First-principles data

r2SCAN+U predicts that SrZnMn(PO<sub>4</sub>)<sub>2</sub> in P-1 has an electron effective mass m<sub>e</sub>* at 4° from a of 0.46 m₀, a conduction-band effective mass 6° off the ac-plane normal of 0.51 m₀ and a m<sub>e</sub>* (14° from [001]) of 0.60 m₀.

r²SCAN gives CrFe<sub>11</sub>Si<sub>4</sub> in R-3m a compression modulus of 187 GPa.

r²SCAN gives Ge<sub>2</sub>Ta<sub>2</sub>O<sub>7</sub> in Cmc2<sub>1</sub> a ρ<sub>calc</sub> of 7.08 g/cm³.

r²SCAN predicts that Cu2Cr3AsS8 in R-3m has a DOS at the Fermi level of 0.40 per eV per atom.